DFT results

| compound | space group | system | functional | remark | result |
|---|---|---|---|---|---|
| WMoS3Te | P3m1 | +1% biaxial strain in the (0001) plane | LDA | - | hole mass (harmonic mean over directions) 0.795 m_e; energy relative to the unstrained cell 2.780 meV/atom; mean in-plane stress, positive in tension 2.612 GPa |
| orthorhombic Al4PAs3 | No. 25 | -2.4% biaxial (001) strain at constant perpendicular cell length | PBE | - | hole mass (harmonic mean over directions) 0.402 m_e |
| rhombohedral K2ClBr | No. 166 | under biaxial strain of +1% in the (0001) plane | r2SCAN+D3(BJ) | doubtful | hole mass (harmonic mean over directions) 1.791 m_e |
| orthorhombic HfSnO4 | No. 65 | +2% uniaxial deformation along [010] | PBEsol | - | hole mass (harmonic mean over directions) 1.713 m_e; energy relative to the unstrained cell 5.755 meV/atom; uniaxial stress, positive in tension 7.713 GPa |